First-principles data

We ran DFT (PBEsol) on Cs2KCu3As2 (R-3m) (remark: doubtful: the cell and its end members may not have kept one structure) and found that its ΔE_mix vs. R-3m K3Cu3As2 and R-3m Cs3Cu3As2 is 47.68 meV atom⁻¹.
When CsRbGeBr4 (I4mm) is calculated with r2SCAN+D3(BJ)-ATM (remark: without LO-TO splitting), the highest-frequency Γ mode without LO–TO splitting is 133 cm⁻¹.
When InGaTe3 (Cmc21) is calculated with r2SCAN+rVV10, the mean atomic volume is 32.2 Å³ per atom.
When In2GaAl2Sb5 (R3m) (pressurized to 0.5 GPa) is calculated with DFT (PBEsol), the mean atomic volume is 30.9 Å³ per atom.
When SrIr3B2 (P6/mmm) is calculated with HSE06 hybrid DFT, the density of electronic states g(E) within roughly 0.2 eV on either side of the Fermi level is 0.124 states/eV per atom, the modulus of rigidity (Hill average) is 148.4 GPa, the polycrystalline Young's modulus (Hill) is 369.4 GPa, the elastic stiffness c11 is 435.0 GPa, the elastic stiffness c12 is 149.3 GPa and the elastic stiffness c13 is 121.9 GPa.
We ran r2SCAN+D3(BJ) on Be4Si3CN8 (C2) and found that its mean atomic volume is 8.0 Å³ per atom.
We ran DFT (PBEsol) on Zr3FeRh2 (P4/mmm) and found that its minimum optical phonon frequency ω_min at the Γ point (imaginary modes negative) is 64.42 cm⁻¹.
We ran HSE03 on MgRuCuSn (F-43m) and found that its density of electronic states g(E) within roughly 0.2 eV on either side of the Fermi level is 0.425 states/eV per atom, its avg. Fermi velocity v_F is 7.137 10⁵ m/s, its modulus of rigidity (Hill average) is 36.90 GPa, its polycrystalline Young's modulus (Hill) is 101.1 GPa, its elastic stiffness c11 is 142.9 GPa and its elastic stiffness c12 is 123.3 GPa.
When Cd5SSe4 (I-4m2) is calculated with r2SCAN+D3(BJ)-ATM, the electron band mass is 0.11 m0.
We ran r2SCAN+SOC on MnCoPtNi (Pmmm) ((001) plane strained biaxially by -1.5%) and found that its magnetic moment is 1.69 Bohr magnetons per atom.
We ran vdW-DF-C09 on MgLaPt2P2 (P-3m1) and found that its mean atomic volume is 18.5 Å³ per atom.
When AlB2N3 (I-4m2) ((001) plane strained biaxially by +0.5%) is calculated with r2SCAN meta-GGA, the E(ε) − E(0) is 0.614 meV atom⁻¹ and the average in-plane stress (σ_xx + σ_yy)/2 (tensile > 0) is 3.120 GPa.
We ran evGW0@r2SCAN on SnSi3 (Cm) and found that its calculated E_gap is 0.92 eV.
We ran r2SCAN meta-GGA on AgHg2TlSe2S2 (Cm) and found that its ρ is 7.050 g/cm^3, its average nearest-neighbor distance is 2.568 Å, its cell length a is 15.77 Å, its lattice parameter b is 4.301 Å, its cell length c is 7.340 Å and its lattice parameter β (conventional cell) is 117.7 deg.
When Ca5B3O9F (Cm) (pressurized to 6 GPa) is calculated with HSE06 hybrid DFT, the calculated E_g^dir is 6.383 eV.
When TaV2W3C3 (P3m1) (constrained to the TaNb2W3C3 lattice) is calculated with DFT (PBEsol), the bulk resistivity at room temperature is 18.1 μΩ·cm.
When CdHgZn5Te7 (R3m) is calculated with HSE06 hybrid DFT, the calculated E_gap is 1.31 eV.
When Bi3S3O2 (I4/mmm) is calculated with r2SCAN+D3(BJ) (remark: without LO-TO splitting), the highest-frequency Γ mode without LO–TO splitting is 531 cm⁻¹.
When Zr5TiSn2 (I4/mmm) is calculated with OFR2, the mean atomic volume is 21.1 Å³ per atom.
We ran r2SCAN meta-GGA on InAlP2 (P3m1) ((0001) plane strained biaxially by +3%) and found that its cell length a is 4.128 Å, its cell length c is 6.520 Å, its ρ is 3.517 g/cm^3, its average nearest-neighbor distance is 2.442 Å, its shortest bond length from P to its first coordination sphere is 2.371 Å and its longest center-to-vertex distance in the P coordination polyhedron is 2.570 Å.
When MoNi5 (Cmmm) is calculated with HSE06 hybrid DFT (remark: without LO-TO splitting), the highest-frequency Γ mode without LO–TO splitting is 274 cm⁻¹.
When Cs2Pt3Se4 (Fmmm) is calculated with rev-vdW-DF2, the E_form is -0.65 eV per atom.
When VRu2Zn (P4/mmm) (at 12 GPa) is calculated with WC, the calculated E_gap is 0.00 eV.
We ran HSE06 hybrid DFT on RbAgZnO2 (I4mm) (constrained to the RbKZnO2 lattice) and found that its average nearest-neighbor distance is 2.105 Å and its average Ag-site bond length (5 nearest neighbors) is 2.862 Å.
When L1₂-ordered Pt3Ag (uniaxially strained by +1.6% along [001], zero transverse strain) is calculated with r2SCAN meta-GGA, the avg. Fermi velocity v_F is 4.299 10⁵ m/s, the E(ε) − E(0) is 3.375 meV atom⁻¹ and the stress along the uniaxial loading direction (positive for tension) is 4.154 GPa.
We ran BEEF-vdW on AlB4N5 (I-4) and found that its mean atomic volume is 6.8 Å³ per atom.
We ran rVV10 on CH4 (C2/c) (pressurized to 8 GPa) and found that its mean atomic volume is 5.7 Å³ per atom.
We ran GAM on SnCu (P6/mmm) and found that its density of electronic states g(E) within roughly 0.2 eV on either side of the Fermi level is 0.422 states/eV per atom and its relative energy E_rel (reference: P63/mmc structure) is -42.71 meV atom⁻¹.
We ran DFT-LDA on Te2Se (Cmcm) and found that its density of electronic states g(E) within roughly 0.2 eV on either side of the Fermi level is 0.654 states/eV per atom.
When YScAuAg (P4mm) is calculated with DFT (PBEsol) (remark: doubtful), the e-ph resistivity at 300 K (I ∥ ab) is 28.71 μΩ·cm.
We ran DFT (PBEsol) on CdN6 (C2) (pressurized to 15 GPa) and found that its minimum optical phonon frequency ω_min at the Γ point (imaginary modes negative) is 64.93 cm⁻¹, its mean clamped-ion dielectric constant is 4.980 and its long-wavelength index of refraction (isotropic average) is 2.232.
When GaVO4 (I-4) is calculated with TASK, the electron band mass is 2.92 m0.